[r2SCAN meta-GGA] CoPt2Ni2 (Imm2), (010) surface, 5.4 Å film: D(E) averaged from about 0.2 eV below to about 0.2 eV above E_F = 1.027 states/eV per atom, spin polarization around the Fermi energy = -57.36 %, largest local spin magnetic moment μ_spin = 2.155 μ_B
[r2SCAN meta-GGA] CdSnSb2 (R3m), (11-20) surface, 6.9 Å film: D(E) averaged from about 0.2 eV below to about 0.2 eV above E_F = 0.510 states/eV per atom
[DFT (PBEsol)] hexagonal LaCu2 (10-11) surface (No. 191), 10.5 Å film: D(E) averaged from about 0.2 eV below to about 0.2 eV above E_F = 0.796 states/eV per atom
[SCAN] orthorhombic NiPdGe2 (No. 31): D(E) averaged from about 0.2 eV below to about 0.2 eV above E_F = 0.263 states/eV per atom
[revPBE+D3(BJ)] Ag (silver) (remark: doubtful): D(E) averaged from about 0.2 eV below to about 0.2 eV above E_F = 0.256 states/eV per atom
[r2SCAN meta-GGA] trigonal CoCuSn2 (10-10) surface (No. 164), 3.4 Å film (remark: doubtful): D(E) averaged from about 0.2 eV below to about 0.2 eV above E_F = 0.991 states/eV per atom
[DFT (PBE)] monoclinic Sn4Ge3 (001) surface (No. 12), 12.3 Å film: D(E) averaged from about 0.2 eV below to about 0.2 eV above E_F = 0.436 states/eV per atom
[DFT (PBE)] L12 PtCu3 (111) surface, 6.5 Å film (remark: doubtful): D(E) averaged from about 0.2 eV below to about 0.2 eV above E_F = 0.358 states/eV per atom
[DFT (PBE)] CrB-type zirconium monosilicide (010) surface, 5.0 Å film: D(E) averaged from about 0.2 eV below to about 0.2 eV above E_F = 0.531 states/eV per atom
[r2SCAN meta-GGA] face-centered tetragonal indium (100) surface, 15.4 Å film (remark: doubtful): D(E) averaged from about 0.2 eV below to about 0.2 eV above E_F = 0.360 states/eV per atom
[DFT-LDA] tetragonal WGeSi (100) surface (No. 107), 11.4 Å film: D(E) averaged from about 0.2 eV below to about 0.2 eV above E_F = 0.523 states/eV per atom
[r2SCAN meta-GGA] orthorhombic FeNiB2 (No. 31) (remark: doubtful): D(E) averaged from about 0.2 eV below to about 0.2 eV above E_F = 0.301 states/eV per atom